With LAK on r²SCAN geometries, we obtain for a Ga atom (bonded to 5 O; to 4 O without the defect; 3.97 Å from the defect) at an O vacancy (charge 0; the missing O was bonded to 3 Ga; nearest metals Ga at 1.6 Å, Ga at 1.7 Å, Ga at 2.3 Å, Ga at 3.2 Å and Ga at 3.3 Å) in amorphous ternary oxide containing gallium and zinc in a mole ratio of 5 to 1 (remark: such values missed their lab check; a learned potential made the glass; includes a lasting rearrangement of the glass) a quadrupole interaction constant C_Q of the ⁷¹Ga nucleus of -14.7 MHz.